Relaxed structures from a DFT study of the reaction SiH3CH3* → CH3* + SiH3* on Si-terminated IrSi(011) (axes b < a < c) precovered with 4.4 PF3 per nm²

They can include metastable forms and reference structures, such as a clean host or a free molecule. Learned potentials proposed many of the starting structures, and made any amorphous part.

A slab (F21Ir48P7Si48), relaxed in rev-vdW-DF2 with the first 48 atoms held:
124
Lattice="13.176 0 0 -5.5698 11.9409 0 0 0 27.5" pbc="T T F"
Si 6.923 2.416 6
Si -0.296 2.818 6
Si 2.237 5.401 6
Si 8.194 5.803 6
Si -2.449 8.386 6
Si 3.507 8.788 6
Si 6.04 11.371 6
Si -1.179 11.774 6
Ir 0.398 0.6 6.788
Ir 4.62 2.107 6.788
Ir 8.888 3.585 6.788
Ir -0.066 5.092 6.788
Ir 4.201 6.571 6.788
Ir 8.423 8.078 6.788
Ir -0.485 9.556 6.788
Ir 3.737 11.063 6.788
Ir 6.696 0.194 7.05
Ir 10.963 1.672 7.05
Ir 2.009 3.179 7.05
Ir 6.277 4.657 7.05
Ir -2.677 6.164 7.05
Ir 1.59 7.643 7.05
Ir 5.812 9.15 7.05
Ir -3.096 10.628 7.05
Si 2.703 0.961 7.837
Si 8.66 1.364 7.837
Si 11.193 3.947 7.837
Si 3.973 4.349 7.837
Si 6.506 6.932 7.837
Si -0.713 7.334 7.837
Si 1.82 9.917 7.837
Si 7.777 10.319 7.837
Si 12.434 0.724 8.916
Si 5.215 1.126 8.916
Si 7.747 3.709 8.916
Si 0.528 4.111 8.916
Si 3.061 6.694 8.916
Si 9.018 7.096 8.916
Si -1.625 9.68 8.916
Si 4.331 10.082 8.916
Ir 10.131 0.415 9.704
Ir 1.222 1.894 9.704
Ir 5.444 3.401 9.704
Ir 9.712 4.879 9.704
Ir 0.758 6.386 9.704
Ir 5.025 7.864 9.704
Ir -3.929 9.371 9.704
Ir 0.339 10.849 9.704
Ir 3.311 0.002 9.913
Ir 7.53 1.5 9.904
Ir -1.383 2.992 9.905
Ir 2.849 4.481 9.904
Ir 7.102 5.966 9.901
Ir -1.837 7.477 9.904
Ir 2.413 8.953 9.905
Ir 6.655 10.456 9.894
Si -4.545 11.607 10.706
Si 3.553 2.25 10.788
Si 9.446 2.69 10.758
Si -1.136 5.24 10.76
Si 4.779 5.653 10.767
Si 7.381 8.207 10.766
Si 0.091 8.652 10.791
Si 2.642 11.203 10.762
Si 0.073 2.185 11.822
Si 1.494 5.45 11.841
Si 3.847 8.143 11.844
Si 5.227 11.419 11.828
Si 6.14 2.458 11.866
Si 8.549 5.144 11.852
Si -3.217 8.446 11.873
Si -0.791 11.085 11.884
Ir 6.88 0.266 12.534
Ir 10.931 1.88 12.476
Ir 2.185 3.266 12.54
Ir 6.252 4.852 12.525
Ir -2.488 6.242 12.507
Ir 1.589 7.84 12.539
Ir 5.985 9.215 12.467
Ir -3.074 10.797 12.58
Ir 7.45 11.826 12.74
Ir 4.195 1.301 13.177
Ir 8.32 2.884 13.199
Ir -0.501 4.245 13.19
Ir 3.632 5.867 13.213
Ir 8.008 7.277 13.158
Ir -1.017 8.834 13.211
Ir 3.361 10.291 13.224
Si 9.109 0.674 13.33
Si 1.801 1.058 13.32
Si -0.257 6.585 13.34
Si 5.652 7.043 13.319
Si 4.411 3.64 13.398
Si 10.337 4.063 13.351
Si 8.194 9.641 13.377
Si 1.021 10.013 13.437
P 4.246 10.105 15.242
P 4.276 0.833 15.338
P -0.274 3.466 15.253
P 2.9 6.078 15.277
P 8.103 6.82 15.323
P 7.878 2.763 15.359
P -1.443 8.695 15.375
F 5.202 11.302 15.641
F -0.932 2.091 15.66
F 1.387 5.898 15.728
F 5.182 8.96 15.808
F 1.139 3.194 15.907
F 7.394 1.401 16.004
F 9.01 5.689 15.951
F -1.941 7.337 16.016
F 3.107 7.442 16.034
F -0.386 11.645 15.968
F 2.934 0.467 16.097
F 6.871 3.719 16.097
F 6.765 6.453 16.094
F -2.431 9.661 16.127
F 4.694 2.01 16.302
F 9.12 2.972 16.313
F 8.53 7.997 16.283
F -0.19 8.886 16.32
F -0.88 4.343 16.413
F 3.537 5.138 16.375
F 3.271 10.213 16.477
